DFT results

An O atom (neighbours Ga at 1.81 Å (which has 2 O), Zn at 1.95 Å (4 O), Zn at 1.96 Å (4 O); 2.84 Å from the defect) at an O vacancy holding one H (charge -1; as H on metal; the missing O was bonded to 2 Ga and 1 Zn; nearest metals Ga at 1.7 Å, Ga at 1.8 Å, Zn at 3.1 Å, Zn at 3.3 Å and In at 3.4 Å) in low-density a-InGaZnO₄ (ρ = 5.24 g/cm³) was studied in r²SCAN (remark: not checked against measurements; a learned potential made the glass; metals trap two of the electrons, and in HSE06 such forms are almost never as stable as charge +1; without the cell's charged background, about 0.2 eV higher per unit of positive charge; with the core hole its sign may differ), where its ΔEB(O 1s, initial state) with respect to the pristine-film O average equals -0.34 eV and its O 1s binding energy shift in the initial-state approximation, relative to the same atom without the defect equals 0.60 eV.